Computed values

hybrid DFT (HSE06) gives monoclinic Au₂HgGeTe₃Se (space group Cm, no. 8) a calculated band gap Eg of 0.29 eV.
r2SCAN with the coupling to phonons predicts that orthorhombic nickel palladium silicide NiPdSi₂ (space group Pmc2₁, no. 26) has an electronic heat capacity coefficient γel (r2SCAN functional) of 3.06 mJ/(mol K²).
isotropic Eliashberg theory in r2SCAN gives tetragonal La-Ag-In compound LaAgIn₅ (space group P4/mmm, no. 123) an isotropic Eliashberg Tc (r2SCAN, SOC-corrected where applicable) of 1.1 K.
DFT (r2SCAN) predicts that ZrFe3Si2 (space group P6/mmm) has a bulk modulus K of 157 GPa.
hybrid DFT (HSE06) predicts that orthorhombic cesium telluride Cs₂Te₃ (space group Cmc2₁, no. 36) has a phonon thermal conductivity along a at 300 K from the BTE with HSE06 force constants of 0.29 W/m·K, a lattice thermal conductivity along the b axis at 300 K from the Boltzmann transport equation with HSE06 of 0.25 W/m·K, a lattice thermal conductivity along the c axis at 300 K (BTE, HSE06) of 0.24 W/m·K, a κ-weighted median phonon MFP (HSE06, BTE, 300 K) of 7.3 nm, an average isotopically pure lattice thermal conductivity at 300 K (BTE, HSE06) of 0.26 W/m·K and a relative weight of the four-phonon channel in the scattering of phonons that carry heat, from HSE06-based Boltzmann transport at 300 K of 16.4 %.
G0W0 with spin-orbit coupling predicts that tetragonal rhenium aluminum germanide ReAlGe (space group P4/nmm, no. 129) has a calculated band gap Eg of 0.43 eV.
the bands' velocities (r2SCAN, with PBEsol's spin-orbit correction) predicts that orthorhombic tantalum tin carbide Ta₄SnC₂ (space group Cmcm, no. 63) has a r²SCAN intraband plasma frequency with spin-orbit coupling correction, if any of 2.74 eV.
r2SCAN+U gives tetragonal strontium manganese oxide Sr₅Mn₅O₁₃ (space group P4/m, no. 83) a Λ50 (r2SCAN+U phonon BTE, 300 K) of 28.3 nm and a 4-phonon to total scattering rate ratio τ_4ph⁻¹/τ_tot⁻¹ for heat-carrying modes (phonon BTE, r2SCAN+U, 300 K) of 6.9 %.
r2SCAN+rVV10 gives monoclinic Zn₄P₆S₁₈ (space group C2/m, no. 12) a phonon thermal conductivity κph in the direction where it is highest, from the Boltzmann equation with r2SCAN at 300 K of 2.30 W/m·K.
DFT (r2SCAN) gives tetragonal zinc beryllium telluride ZnBeTe₂ (space group P4̄m2, no. 115) a shear elastic modulus of 32 GPa and a Young's modulus E of 81 GPa.
DD-RSH-CAM with spin-orbit coupling predicts that orthorhombic yttrium bismuth tin oxide YBiSn₂O₇ (space group Imma, no. 74) has a calculated Eg^dir − Eg (DD-RSH-CAM) of 0.00 eV.
hybrid DFT (HSE06) gives tetragonal magnesium tin phosphide MgSnP₂ (space group I4̄2d, no. 122) a calculated band gap Eg of 2.15 eV.
Meep, on r2SCAN predicts that cubic Y-Pt-Al compound Y₄PtAl (space group F4̄3m, no. 216) has a wire-grid polarizer extinction ratio at 365 nm of 19.4 dB and a WGP transmittance at 365 nm of 63 %.
DFT (r2SCAN) predicts that tetragonal Sr-Au-In compound SrAuIn₃ (space group I4mm, no. 107) has a formation enthalpy of -0.57 eV/atom.
time-dependent r2SCAN predicts that rhombohedral zirconium niobium carbide Zr₃NbC₄ (space group R3̄m, no. 166) has a main peak position of the TDDFT energy-loss function of 21.8 eV.
As measured, Ta2O5 (phase not stated) has a longitudinal speed of sound of 4.8 km/s (textured polycrystalline sputtered film) and a transverse speed of sound of 2.6 km/s (textured sputtered film, surface acoustic waves). r2SCAN, from the elastic constants gives orthorhombic Ta₂O₅ (tantalum pentoxide) (space group Pmmn, no. 59) a polycrystalline longitudinal sound velocity of 6.25 km s⁻¹, a polycrystalline transverse sound velocity of 2.85 km s⁻¹ and an elastic Debye temperature of 387 K.